Simulation summary

With DFT (r2SCAN), we obtain for a (001)-oriented Cu₆AgZn₆ surface (No. 139) a surface formation energy of 1.15 J/m^2.
Calculations on ZrCu (Pm-3m) with DFT (r2SCAN) yield an atomic volume of 17.4 Å³/atom.
Calculations on Cs₂HfO₃ (No. 64) with DFT (r2SCAN) yield a modulus of rigidity (G) of 12 GPa and an elastic modulus of 32 GPa.
With DFT (r2SCAN), we obtain for Ag₂MgGeO₄ (No. 82) a heat of formation of -1.48 eV/atom.
With r²SCAN, from the optical spectrum, we obtain for Li2BaY2Sc2Te6 (R-3m) a free-carrier plasma energy of 2.43 eV.
Calculations on Ni2(SeO3)F2 (Pnma) (temperature: 300) with hybrid DFT (HSE06) (remark: without scattering by spins) yield a maximum directional lattice thermal conductivity κ_lat at T = 300 K (BTE with HSE06 force constants) of 7.71 W/(m K), a HSE06-BTE average κ_lat at 300 K with no isotope scattering of 6.31 W/(m K), an aa component of the lattice thermal conductivity tensor at 300 K (phonon Boltzmann equation, DFT-HSE06) of 5.70 W/(m K), a phononic thermal conductivity κph parallel to the crystallographic b axis at 300 K from the BTE at the HSE06 level of 7.71 W/(m K) and a BTE-predicted c-direction phonon thermal conductivity κph at 300 K in HSE06 of 5.25 W/(m K).
Calculations on ScCu₃Ga₂ (No. 164) with DFT (r2SCAN) yield a second-largest principal plasma energy ħω_p as a fraction of the largest of 0.90, a solar-weighted absorptance of a planar surface of 32 %, a daylight transmittance at a film thickness of 10 nm of 41 %, a plasmonic FOM (−Re ε/Im ε) at 633 nm of 1.12, a spectral reflectance at 633 nm of 69 % and a polarization contrast in reflectance at 633 nm of 10 points.
Calculations on alpha-MgAgSb with DFT (r2SCAN) yield a total magnetic moment per atom of 0.00 Bohr magnetons per atom.
Calculations on Cu₂CdO₄ (No. 88) (temperature: 300) with Boltzmann equation in PET-MAD, on a structure that the potential relaxed and DFT didn't yield a mean phonon thermal conductivity κph at 300 K from the Peierls-Boltzmann equation with a learned interatomic potential of 8.21 W/(m K), a κph at 300 K along the most thermally conductive direction, from the BTE using a machine learning potential (MLP) of 8.48 W/(m K), a smallest eigenvalue of κ_lat (ML potential, phonon BTE, T = 300 K) of 8.08 W/(m K), a lattice thermal conductivity anisotropy ratio κ_max/κ_min at 300 K (BTE, machine-learned potential) of 1.05, an isotopically pure mean κL at 300 K (MLIP, BTE) of 8.31 W/(m K) and a mean ratio of phonon linewidth to phonon frequency at 300 K from the Boltzmann equation with MLIP force constants of 1.63 %.
With DFT (PBEsol), we obtain for FeCoB₂ (No. 26) a heat of formation of -0.44 eV/atom.
Calculations on Cs₂SrCdBiAs (No. 26) with r²SCAN+rVV10 yield an atomic volume of 35.5 Å³/atom.
Calculations on InAlSe₃ (No. 8) (bands: hse06, direction: fastest, kelvin: 300, field: 100, length: 50) with ensemble Monte Carlo (on r²SCAN's valleys corrected by HSE06) yield an average electron velocity over the first 50 nm at 100 kV/cm of 2.30 10⁷ cm/s and a MC-simulated electron mobility μn along the applied field of 430 cm2/V·s.
With r²SCANh, we obtain for In₄GeS₄ (No. 205) a total magnetic moment per atom of 0.00 Bohr magnetons per atom.
With DFT (PBEsol), we obtain for CaYOs₄ (No. 186) a K0 of 213 GPa.
With r²SCAN+rVV10, we obtain for PtGeIrAsS₂ (No. 7) a ρ of 10.00 g/cm³, an energy relative to competing phases of 27 meV atom⁻¹ and an atomization energy per atom of 5.18 eV/atom.
With r²SCAN, for the best-conducting or the mean polarisation, we obtain for In₂Ga₃O₇ (No. 166) a photon energy at which the interband ε2 reaches 1 for the best-conducting or the mean polarization of 5.31 eV and an Epl of the lowest plasmon mode (best-conducting or average polarization) of 1.90 eV.